* GaP, (110) face, 7.8 Å film: r2SCAN (remark: doubtful: it includes the strain energy of another functional's geometry) surface formation energy 0.89 J m-2; vs experiment: surface energy = 1.5 J/m² (single crystal, (110) face, indentation bend fracture)